reaction Ru(PhEt)(chd)* → Ru(PhEt)* + chd* on Ru(10-11), PhEt: ethylbenzene, chd: 1,3-cyclohexadiene by harmonic transition-state theory on RPBE//rev-vdW-DF2 (remark: an adsorbed state has a lower form, perhaps behind a barrier; only an estimate, as no saddle converged) -> log10 of the forward rate constant in s⁻¹ (200 °C) -18.7, log10 of the forward rate constant in s⁻¹ (300 °C) -13.0, log10 of the forward rate constant in s⁻¹ (400 °C) -9.0
the reaction IrF* → Ir* + F* on Ir(111) precovered with 3.9 N per nm², 1.03 nm² cell by harmonic transition-state theory on optB88-vdW//rev-vdW-DF2 (remark: the same calculation in rev-vdW-DF2 missed its lab check on clean surfaces' barriers) -> log10 of the forward rate constant in s⁻¹ (200 °C) -2.5, log10 of the forward rate constant in s⁻¹ (300 °C) 0.1, log10 of the forward rate constant in s⁻¹ (400 °C) 2.0, log10 of the backward rate constant in s⁻¹ (300 °C, per site at unit coverages) 9.6
step N$_{2}$H$_{4}$* + F* → NH$_{2}$NH* + HF* on Mo(321) with a preadsorbed F coverage of 10.8 nm⁻², in-plane cell area 1.11 nm² by harmonic transition-state theory on RPBE//rev-vdW-DF2 (remark: the layer rearranges into a higher form than its reference, and a lower one may exist) -> log10 of the forward rate constant in s⁻¹ (200 °C, per site at unit coverages) 3.3, log10 of the forward rate constant in s⁻¹ (300 °C, per site at unit coverages) 4.9, log10 of the forward rate constant in s⁻¹ (400 °C, per site at unit coverages) 6.0